the study of doping limits (r²SCAN+rVV10, against HSE06's band edges) predicts that trigonal Ge2Sb2Te5 has an n-type doping limit (E_CBM − EF) of 0.61 eV and a p-type doping limit above the VBM of -0.06 eV.
r²SCAN+rVV10 gives Au2GeSSe2 (No. 36) a net magnetic moment μ of 0.00 μ_B/atom.
the study of adsorption in BEEF-vdW (on RPBE's structures) gives the (100) surface of kingstonite (Rh3S4) (C2/m) a standard deviation of the hydrogen adsorption energy over the BEEF-vdW ensemble of 0.07 eV, a σ(E_ads) of CO from the BEEF-vdW ensemble of 0.15 eV and a BEEF-vdW ensemble spread of the difference between the H* and CO* binding energies of 0.15 eV.
HSE06+D3 gives O23Pb24S (No. 38) a net magnetic moment μ of 0.00 μ_B/atom.
GGA-PBEsol gives C3GaTa4 (No. 194) an atomic volume of 12.5 A^3/atom.
derived from a search for surface states (r²SCAN) gives hexagonal BaO3Ti (No. 194) (remark: may differ on a face or cut of like energy; the crystal distorts in a learned potential) a surface-to-bulk band gap ratio (semilocal DFT) of 87 %.
GGA-PBEsol predicts that Ge2Nb3 (No. 127) has an E_form of -0.50 eV/atom.
r²SCAN gives the (211) surface of CaSe3 (P-421m) (remark: perhaps lowered by a distortion) a surface energy of 0.29 J m⁻².